Calculated properties

* low quartz (silica), silicon vacancy, spin state with total moment 1 μB for defect charge -1 and 0 μB for defect charge -2, metastable form of the defect at charge -2: r²SCAN (remark: one charge is never the lowest (negative U); such values missed their lab check) full width at half maximum of the emission band at 0 K for electron capture at charge -1 0.59 eV, PL band width W(0 K) for hole capture by the -2 state 0.54 eV
* amorphous HfO₂ film surface with an areal OH density of 6.7/nm², reaction OH* + Hacac → acac* + H2O (Hacac = acetylacetone (enol)), 1.19 nm² supercell: r²SCAN+rVV10 (remark: not checked against measurements; one patch of a glass that a learned potential made) energy change of reaction from isolated reactants to adsorbed products -1.30 eV, reaction energy from the separated reactants to the separated products -0.57 eV, by-product desorption energy 0.73 eV
* Cl at an interstitial site in low-density amorphous InGaZnO₄, ρ = 5.53 g cm⁻³, charge -1, as a chloride ion, with Cl bonded to In at 2.55 Å, In at 2.71 Å: r²SCAN (remark: a learned potential made the glass) wavenumber of the highest harmonic normal mode of the defect in a frozen host 239 cm^-1, Bader charge of that Cl -0.66 e
* HNEtMe adsorbed on bare Ru(0001), non-dissociative adsorption, θ = 0.99 nm⁻²: r²SCAN+rVV10 Bader charge on the adsorbate (net, positive for electron loss) 0.09 e, work function change upon adsorption -1.23 eV
* H-covered Si(001)-2×1, strained by −1.5% in its plane, reaction H* + H* → H2(g) (recombinative desorption) with one atom from each of two neighbouring top atoms that aren't dimerised (SiH-H and SiH-H), 2.29 nm² cell: ωB97M-V//r²SCAN+rVV10 with a CCSD(T) cluster correction (remark: r2SCAN+rVV10 missed its lab check on barriers; a lower path may exist) activation energy 3.00 eV, barrier for the back reaction of the adsorbed products 2.81 eV